Compound & Theory & Remark & Thermochemical threshold at 0 K [eV] \\
\hline
gas-phase dissociative electron attachment e⁻ + BH(OMe) → BH⁻ + OCH3 & B2GP-PLYP-D3(BJ)//ωB97X-D3(BJ) & not checked against measurements & 5.06 \\
process GaF(OH)$_{2}$(g) + e⁻ → Ga(OH)$_{2}$(g) + F⁺(g) + 2e⁻ & PBE0-D3(BJ)//ωB97X-D3(BJ) & not checked against measurements & 22.60 \\
the gas-phase dissociative ionization e⁻ + SiF3Cl → SiF2Cl + F⁺ + 2 e⁻ & ωB97M-V//ωB97X-D3(BJ) & not checked against measurements & 24.34 \\
the gas-phase dissociative ionization e⁻ + BHF → BH⁺ + F + 2 e⁻ & r2SCAN-D4//ωB97X-D3(BJ) & not checked against measurements & 16.17 \\
neutral loss of CO on electron ionization of gaseous FeBr(CO)$_{3}$ (products: FeBr(CO)$_{2}$⁺ + CO + 2 e⁻) & r2SCAN-D4//ωB97X-D3(BJ) & not checked against measurements; a ground state's spin is unsure & 9.54 \\
gas-phase dissociative electron attachment e⁻ + GaCl2(NEt2) → GaCl2 + NEt2⁻ & B2GP-PLYP-D3(BJ)//ωB97X-D3(BJ) & not checked against measurements & 2.58 \\
gas-phase ion-pair formation e⁻ + TaCl4(OiPr) → TaCl3(OiPr)⁺ + Cl⁻ + e⁻ & B2GP-PLYP-D3(BJ)//ωB97X-D3(BJ) & not checked against measurements & 6.63 \\
gas-phase dissociative ionization e⁻ + SnMe(NH2) → Sn(NH2)⁺ + CH3 + 2 e⁻ & r2SCAN-D4//ωB97X-D3(BJ) & not checked against measurements & 8.97 \\